Crystal & Case & Theory & Remark & Excess thickness due to the domain wall [pm] \\
\hline
180° domain wall on the (11$\bar{2}$0) plane in wurtzite ZnS & armchair 180° wall, a-lattice strained biaxially by +2%, ⊥ P$_{s}$ & r2SCAN+rVV10 & this method missed its lab check & 9 \\
180° domain wall on the (11$\bar{2}$0) plane in wurtzite ZnO & armchair 180° wall, a-lattice strained biaxially by -4%, ⊥ P$_{s}$ & r2SCAN+rVV10 & this method missed its lab check & 10 \\